DFT results

Task: estimate the HSE06 result for Ga3 Ni5 Sn2 in Cmcm (relaxed using the r2SCAN functional, a the shortest axis and b the longest).
Answer: product ρλ of resistivity and mean free path (constant mean free path, along a) 8.89 ×10⁻¹⁶ Ω m², product ρλ of resistivity and mean free path (constant mean free path, along b) 14.5 ×10⁻¹⁶ Ω m², product ρλ of resistivity and mean free path (constant mean free path, along c) 17.3 ×10⁻¹⁶ Ω m² and product ρλ of resistivity and mean free path (constant mean free path, from the conductivity's mean over directions) 12.5 ×10⁻¹⁶ Ω m²

Task: estimate the transition-state theory on PBE0-D3(BJ)//ωB97M-V result for the gas-phase reaction MoOCl4 + NH3 → MoOCl3(NH2) + HCl (remark: not checked against measurements; the barrier from the reactants' complex may be much higher).
Answer: log10 of the rate per molecule in s⁻¹ under 100 Pa of the co-reactant (200 °C) -4.1, log10 of the rate per molecule in s⁻¹ under 100 Pa of the co-reactant (300 °C) -3.0 and log10 of the rate per molecule in s⁻¹ under 100 Pa of the co-reactant (400 °C) -2.2

Q: What does PBEsol give for wurtzite Ga0.75Sc0.25N doped with 16.7% B on the cation sites (cell relaxed to zero stress, single Ga28Sc12B8N48 SQS, all units switched together via the layered hexagonal phase) (remark: the same calculation in r2SCAN+rVV10 missed its lab check; real films switch at far lower fields)?
A: The intrinsic coercive field from the path's steepest slope (forward) is 27.6 MV/cm and the intrinsic coercive field from the path's steepest slope (backward) is 24.6 MV/cm.

Q: What does HSE06 give for the P21/c monoclinic phase of ZrO2 with Lu dopants on 12.5% of cation sites and Ta co-dopants on 12.5% (zero stress, one Zr24Lu4Ta4O64 special quasirandom structure (SQS))?
A: The mean static permittivity (at fixed strain) is 19.6, the lowest principal static permittivity (at fixed strain) is 16.2, the middle principal static permittivity (at fixed strain) is 20.3 and the highest principal static permittivity (at fixed strain) is 22.3.

Task: estimate the PBEsol ΔSCF on r²SCAN+rVV10 geometries result for an As atom (bonded to 3 H, and to Mo of the surface) of intact adsorbed AsH3 on adsorbate-free Mo (110) facet (surface concentration Γ = 0.89 nm⁻²) (remark: not checked against measurements; at best metastable, as a reacted form is lower).
Answer: core-level As 3d5/2 binding-energy shift (relative to As bonded to 3 H in gaseous AsH3, after adding the adsorbate-free surface's work function) -1.77 eV

Task: estimate the r2SCAN result for InGaZnO4 (space group R3m) doped with 3.1×10²¹ cm⁻³ Sc on 25% of the In sites (layered Ga/Zn ordering, periodically repeated neutral impurities, r2SCAN lattice of the pure host crystal, spin-orbit coupling not included) (remark: not checked against measurements).
Answer: number of free carriers per dopant in the host's bands 0.00

Q: What does optB88-vdW//rev-vdW-DF2 give for CH2CCH adsorbed on Ir(111) (remark: the same calculation in rev-vdW-DF2 missed its lab check)?
A: The formation energy (against CH4(g) and H2(g)) is 2.50 eV.

Q: What does r²SCAN+rVV10 give for one Xe atom in hydrogenated amorphous silicon carbonitride (SiCN:H) with 21% H (modelled as Si46N32C26H28) (at one cell's lowest site, centred 2.22 Å from the nearest atom of the undisturbed glass, closest contact Xe to H 2.30 Å) (remark: not checked against measurements; the glass is a bond-switching model)?
A: The solution energy (from the free gas, negative if bound) is 0.94 eV and the zero-point correction to the solution energy is 0.02 eV.

Task: estimate the PBEsol on HSE06 geometries result for the (In_Zn + v_Zn) complex in zincite (zinc oxide) (charge 0, spin 1/2, about C1 symmetry, nucleus: Zn with 4 O at 1.92 to 2.01 Å, 2.01 Å from the atom with the most spin).
Answer: quadrupole coupling eQVzz/h of ⁶⁷Zn 8.79 MHz and net spin on the atom (in its Voronoi cell) 0.017 electrons

Q: What does ωB97M-V/SMD//B3LYP-D4 give for the first intermediate in the aqueous cleavage of the Si-O bond of Si(OSiH3)(OH)2-OSiH3 (a cluster model of SiO2) by two HF (3 further explicit waters, etchant at 1 mol/L, its parts already together, associative path; at this point: adduct)?
A: The Si-O Wiberg bond order (bond to the leaving group) is 0.51, the intrinsic atomic orbital charge on the central Si is 1.91 e, the intrinsic atomic orbital charge on the leaving O is -0.98 e and the Si-F Wiberg bond order (new bond) is 0.48.

Q: What does CCSD(T)//ωB97X-D3(BJ) give for gas-phase negative ion formation via e⁻ + IrCl3Br → IrCl2Br + Cl⁻ (remark: not checked against measurements; a ground state's spin is unsure)?
A: The thermochemical threshold energy at 0 K is -1.42 eV.

Q: What does transition-state theory on RPBE-D3(0) on r²SCAN+rVV10 geometries give for H2/graphene (one molecule, free-standing sheet, one C6 ring missing, 6 rim C replaced by N) (remark: not checked against measurements; the molecule can also react with the sheet; rough, by a factor of ten or more; no tunnelling)?
A: The log10 of the rate of crossing the barrier through the sheet in s⁻¹ (per opening, from the gas at 1 bar, 25 °C) is 4.3 and the log10 of the rate of crossing the barrier through the sheet in s⁻¹ (per opening, from the gas at 1 bar, 400 °C) is 6.3.

Q: What does r²SCAN+rVV10 give for a single O2 molecule on suspended single-layer h-BN containing a one-ring, six-atom vacancy with 6 singly H-terminated edge atoms (translocation transition state) (remark: the molecule can also react with the sheet)?
A: The harmonic wavenumber of the guest with the sheet held still (highest mode) is 1570 cm-1, the harmonic wavenumber of the guest with the sheet held still (2nd highest mode) is 193 cm-1, the harmonic wavenumber of the guest with the sheet held still (3rd highest mode) is 178 cm-1, the harmonic wavenumber of the guest with the sheet held still (4th highest mode) is 157 cm-1, the harmonic wavenumber of the guest with the sheet held still (5th highest mode) is 134 cm-1 and the imaginary wavenumber along the path with the sheet held still is 106 cm-1.

Task: estimate the transition-state theory on r²SCAN+rVV10 result for the reaction FC6H4NH2 → C6H5FN* + H* (by C-H scission) on bare Ru(0001) (1.01 nm² cell, gas at 10 Pa) (remark: this method missed its lab check on sticking probabilities; assumes that the H is carried off).
Answer: log10 of the net rate per site in s⁻¹, ignoring competing reactions (150 °C) 3.8, log10 of the net rate per site in s⁻¹, ignoring competing reactions (250 °C) 4.3, log10 of the net rate per site in s⁻¹, ignoring competing reactions (350 °C) 4.3 and log10 of the net rate per site in s⁻¹, ignoring competing reactions (450 °C) 4.3

Q: What does harmonic transition-state theory on RPBE//rev-vdW-DF2 give for N atom transfer from adsorbed CH2N to the Si-terminated NbSi2(10-12) surface, leaving CH2* (remark: the surface itself rearranges)?
A: The log10 of the forward rate constant in s⁻¹ (200 °C) is 3.8, the log10 of the forward rate constant in s⁻¹ (300 °C) is 5.4, the log10 of the forward rate constant in s⁻¹ (400 °C) is 6.5 and the log10 of the backward rate constant in s⁻¹ (300 °C, per site at unit coverages) is 0.9.

Task: estimate the ωB97M(2)//PBE0-D3(BJ) result for the gas-phase reaction SbH2(NEtMe) → SbH3 + MeN=CHMe (remark: not checked against measurements).
Answer: reaction enthalpy at 298 K 54.4 kJ/mol

Q: What does r2SCAN give for one N atom replacing one O atom in amorphous In-Ga-Zn oxide (In:Ga:Zn atomic ratio 2:1:2) (charge -1, as a nitride ion, with N bonded to Zn at 2.01 Å, In at 2.05 Å, Zn at 2.08 Å, In at 2.11 Å) (remark: a learned potential made the glass; in a larger cell the conduction band may take its electrons)?
A: The highest harmonic wavenumber of the defect's atoms, with the host held is 707 cm-1 and the Bader charge of that N is -1.52 e.

Task: estimate the harmonic transition-state theory on r²SCAN+rVV10//rev-vdW-DF2 result for CH2C(O)CHC(CH)O* → CH2C(O)CHC(C)O* + H* on Co(0001) (remark: the same calculation in rev-vdW-DF2 missed its lab check on barriers; its magnetic state may differ from rev-vdW-DF2's).
Answer: log10 of the forward rate constant in s⁻¹ (200 °C) 5.8, log10 of the forward rate constant in s⁻¹ (300 °C) 7.1, log10 of the forward rate constant in s⁻¹ (400 °C) 8.0 and log10 of the backward rate constant in s⁻¹ (300 °C, per site at unit coverages) 8.7

Q: What does RPBE//rev-vdW-DF2 give for *CH2NC(CH3)NC → *CHNC(CH3)NC + *H on the Co/Si-terminated CoSi(100) facet (remark: not checked against measurements)?
A: The reaction energy (each species adsorbed separately) is 0.54 eV.

Task: estimate the ωB97M-V//r²SCAN+rVV10 result for the reaction Si-H* + SiMe3(NMe2) → Si-SiMe3* + HNMe2 (SiMe3(NMe2) = (dimethylamino)trimethylsilane) on α-cristobalite SiO2(101) with 4.9 Si-H per nm² (1.63 nm² cell) (remark: r2SCAN+rVV10 missed its lab check on barriers).
Answer: activation barrier (from the adsorbed state) 1.89 eV and transition-state energy (relative to the separated reactants) 1.40 eV

Task: estimate the harmonic transition-state theory on r²SCAN+rVV10//rev-vdW-DF2 result for the dehydrogenation of NH3* to NH2* by adsorbed N,N'-dimethylacetamidinate to form the adsorbed amidine on Ni(111) (HMe-amd: N,N'-dimethylacetamidine, Me-amd: N,N'-dimethylacetamidinate) (remark: the same calculation in rev-vdW-DF2 missed its lab check on barriers).
Answer: log10 of the forward rate constant in s⁻¹ (200 °C, per site at unit coverages) 1.7, log10 of the forward rate constant in s⁻¹ (300 °C, per site at unit coverages) 3.3, log10 of the forward rate constant in s⁻¹ (400 °C, per site at unit coverages) 4.3 and log10 of the backward rate constant in s⁻¹ (300 °C, per site at unit coverages) 9.0

Task: estimate the r2SCAN result for a Zn atom (bonded to 4 O; 3.43 Å from the defect) at an O vacancy (charge 0; the missing O was bonded to 1 In, 1 Ga and 1 Zn; nearest metals Zn at 1.4 Å, Ga at 1.7 Å, In at 1.9 Å, Zn at 2.8 Å and Zn at 3.4 Å) in amorphous InGaZnO4 of low density (5.53 g/cm³) (remark: such values missed their lab check; a learned potential made the glass; the sign means little, as η is near 1).
Answer: quadrupole coupling C_Q of ⁶⁷Zn 21.2 MHz and field-gradient asymmetry η 0.99

Q: What does ωB97M-V//ωB97X-D3(BJ) give for gaseous Ga(OMe)2 (name: dimethoxogallium)?
A: The change in the cation's energy on relaxing from the neutral's geometry is -1.04 eV and the change in the anion's energy on relaxing from the neutral's geometry is -0.57 eV.

Q: What does r2SCAN give for an O atom (bonded to 1 In, 1 Ga and 1 Zn; 1.72 Å from the defect) at interstitial H (charge -1; as a hydroxyl; nearest metals Zn at 2.4 Å, Zn at 2.6 Å, Zn at 2.6 Å, Ga at 2.7 Å and In at 2.7 Å) in In-Ga-Zn oxide (amorphous, 1:1:4 metal atomic ratio) (remark: such values missed their lab check; a learned potential made the glass; the structure isn't a minimum in HSE06; it may ionize in a larger cell; metals trap two of the electrons, and in HSE06 such forms are almost never as stable as charge +1)?
A: The quadrupole coupling C_Q of ¹⁷O is 4.46 MHz and the field-gradient asymmetry η is 0.85.

Task: estimate the r2SCAN result for polar orthorhombic (Pca21) HfO2 with Sn on 12.5% of the cation sites (stress-free, one quasi-random Hf28Sn4O64 cell, uniform polarization reversal with oxygen crossing the cation planes, through Pbcm) (remark: the same calculation in r2SCAN+rVV10 missed its lab check; real films switch at far lower fields).
Answer: intrinsic coercive field from the path's steepest slope (forward) 17.3 MV/cm and intrinsic coercive field from the path's steepest slope (backward) 17.4 MV/cm

Q: What does r2SCAN give for the Mg_Si defect in β-silicon nitride in P6_3/m (charge -1, Cs symmetry, atom: the defect's Mg, with 4 N as neighbours)?
A: The single-atom (Einstein) wavenumber (stiffest axis, with all other atoms held) is 507 cm-1, the single-atom (Einstein) wavenumber (middle axis, with all other atoms held) is 463 cm-1 and the single-atom (Einstein) wavenumber (softest axis, with all other atoms held) is 384 cm-1.

Task: estimate the ωB97X-D3(BJ) result for gaseous Cu(NH3) (name: amminecopper).
Answer: Cu-N distance 2.101 Å

Q: What does ωB97M(2)//PBE0-D3(BJ) give for the gas-phase reaction Ir(acac)(chd) → Ir(acac) + chd (acac: acetylacetonato, chd: 1,3-cyclohexadiene) (remark: not checked against measurements)?
A: The bond dissociation enthalpy at 298 K is 436.4 kJ/mol.

Q: What does RPBE//rev-vdW-DF2 give for the (110) surface of Al3Ta in I4/mmm (outer planes as cut: AlTa/Al2/AlTa/Al2 at depths of 0.0/1.4/2.7/4.1 Å, axes: 3.8 × 3.8 × 8.6 Å) (remark: not checked against measurements)?
A: The work function is 4.14 eV.
Experimentally, Al3Ta (phase not stated) has a work function of 3 eV (1500 K, approximate).

Q: What does r²SCAN+rVV10 give for an unsupported 6-cation-layer ZrO2 (001) slab cleaved from the monoclinic P21/c phase (1 H2O adsorbed on each surface per 27 Å² cell) (remark: not checked against measurements)?
A: The mean bond length in cation layer 1 (counted from the surface, mean of both faces) is 2.125 Å, the mean bond length in cation layer 2 (counted from the surface, mean of both faces) is 2.141 Å and the mean bond length in cation layer 3 (counted from the surface, mean of both faces) is 2.143 Å.

Q: What does rev-vdW-DF2 give for CCHN adsorbed on the Al/Ni termination of NiAl(110)?
A: The C-N bond length within the adsorbate is 1.39 Å.

Q: What does scalar-relativistic LDA give for the Cu + Hf system (two neutral atoms in free space) (lowest electronic state found, relative to the separated-atom limit) (remark: not checked against measurements)?
A: The interaction energy (0.35 Å apart) is 7421.8 eV, the interaction energy (0.4 Å apart) is 4986.8 eV, the interaction energy (0.45 Å apart) is 3467.3 eV, the interaction energy (0.5 Å apart) is 2479.1 eV, the interaction energy (0.6 Å apart) is 1324.0 eV and the interaction energy (0.7 Å apart) is 716.1 eV.